DFT results

According to r²SCAN, Ga1 In1 N6 Sc4 (Pm) has an average high-frequency dielectric constant of 8.355. At the LDA level, zinc-blende GaN (F-43m) (on the lattice of AlN) shows an average high-frequency dielectric constant of 5.481. In the lab, unstrained GaN (zinc blende, F-43m) shows an electronic permittivity of 5.35 (single crystal, 300 K). According to GGA-PBE, wurtzite zinc selenide (remark: doubtful) has an average high-frequency dielectric constant of 7.214 and a polarization-averaged long-wavelength refractive index of 2.686. Experimentally, ZnSe (F-43m) has a refractive index of 2.61 (at 600 nm). Experimentally, ZnSe (phase not stated) has an electronic permittivity of 5.9 (optical dielectric constant). At the GGA-PBEsol level, Al1 As1 In1 P1 (R3m) (remark: doubtful) shows an average high-frequency dielectric constant of 10.47 and a polarization-averaged long-wavelength refractive index of 3.235. According to GGA-PBEsol, Cd1 Li2 P2 Zn1 (R3m) (under biaxial strain of -2% in the (0001) plane) (remark: doubtful) has an average high-frequency dielectric constant of 10.43 and a polarization-averaged long-wavelength refractive index of 3.230. At the GGA-PBEsol level, B3 N1 P2 (Imm2) (remark: doubtful) shows an average high-frequency dielectric constant of 8.666 and a polarization-averaged long-wavelength refractive index of 2.944. At the GGA-PBE level, B3 silver bromide (+1.5% biaxial strain in (001), no Poisson relaxation) (remark: doubtful) shows an average high-frequency dielectric constant of 4.318 and a polarization-averaged long-wavelength refractive index of 2.078. Measurements on unstrained AgBr (Fm-3m) find an electronic permittivity of 4.62 (298 K) and a refractive index of 2.2 (mid-IR optics). According to r²SCAN+D3(BJ), Al1 Ga2 N3 (R3) (under biaxial strain of +2.4% in the (0001) plane) has an average high-frequency dielectric constant of 5.200.